formula	system	functional	remark	net Mo growth per cycle (300 °C) [atoms/nm²]	net Mo growth per cycle (400 °C) [atoms/nm²]
thermal ALD of Mo on Mo(110) from Mo((CH3)3CN)2(N(CH3)2)2, then (CH3)3CNH2	doses: 10 Pa for 2 s then 100 Pa for 10 s, with 5 s purges	a mean-field microkinetic model on rev-vdW-DF2 (worse than guessing on published processes)	this model missed its lab check; the model has no sink for the precursor's carbon, so any that stays limits growth; saturation is unsure, as dense layers rebuild the surface; no growth of Mo, with solid MoC favoured; that may be false, as this functional puts deposition too far uphill	0.00	0.00